First-principles data

Task: estimate the GGA-PBEsol result for the neutral Al vacancy (12-fold site) in LuFe4Al8 (I4/mmm, No. 139) (calculated in a cell of 26 atoms).
Answer: electronic density of states near the Fermi level (within about 0.4 eV) 0.651 states/eV per atom, degree of spin polarisation around EF -22.87 %, net spin magnetisation per cell 10.23 μB and maximum local spin moment 1.436 μB

Q: What does DFT-LDA give for Sc2Ni2In (100) (P4/mbm, No. 127) (7.1 Å thick film) (remark: doubtful)?
A: The electronic density of states near the Fermi level (within about 0.2 eV) is 0.757 states/eV per atom.

Task: estimate the r2SCAN meta-GGA result for In3Al2N2P3 (Imm2, No. 44) (remark: doubtful).
Answer: hole effective mass (harmonic mean over directions) 0.241 m_e

Q: What does DFT-LDA give for the (110) surface of K5H3F2 (C2/m) (14.6 Å film)?
A: The electron affinity (EA) is 1.05 eV.

Q: What does DFT-LDA give for HfRuCoAl (Imm2)?
A: The electronic density of states near the Fermi level (within about 0.4 eV) is 0.271 states/eV per atom.

Q: What does BLYP give for Pt2Zn4AlSi (11-20) (P-6m2, No. 187) (6.3 Å thick film)?
A: The work function is 4.12 eV.

Task: estimate the r2SCAN meta-GGA result for Li2Pb2S3 (C2/m, No. 12).
Answer: electron band mass 0.29 m_e

Task: estimate the vdW-DF-cx result for a (010)-oriented film of Ir2Pt (approximately 12 Å thick).
Answer: work function 5.82 eV

Q: What does HSE06+D3(BJ) give for a two-dimensional crystal of Li2UBr6 (P-31c, No. 163) (1-layer-thick film) (remark: not the ground state)?
A: The electron band mass is 5.08 m_e.

Task: estimate the r²SCAN-L result for a neutral Zr-on-Ni antisite in ZrNi4Ga (F-43m) (24-atom cell, from the pure elements).
Answer: energy of formation 1.33 eV

Q: What does HSE06 hybrid DFT give for Sn3SiGe4 (Amm2)?
A: The electronic density of states near the Fermi level (within about 0.4 eV) is 0.044 states/eV per atom.

Task: estimate the PET-MAD-S 1.6 (machine-learned potential) result for a neutral Sb vacancy (site 3 of 7) in In4Ga4PSb7 (Pm) (32-atom cell, from the pure elements).
Answer: energy of formation 2.26 eV

Q: What does DFT-LDA give for Sn substituting for As in chalcopyrite MgSiAs2 (I-42d, No. 122) (on 1 of 32 sublattice sites)?
A: The theoretical highest occupied to lowest unoccupied eigenvalue gap is 0.119 eV.

Task: estimate the rVV10 result for AsSeCl (P63mc, No. 186).
Answer: theoretical band-gap energy 0.96 eV

Task: estimate the r²SCANh result for a neutral H interstitial in K2ThSnSe4 (P2/m) (32-atom cell) (remark: doubtful).
Answer: net spin magnetisation per cell 0.995 μB

Q: What does HSE06 hybrid DFT give for FeNi2 (10-10) (P-62m, No. 189) (11.7 Å thick film)?
A: The theoretical band-gap energy is 0.00 eV.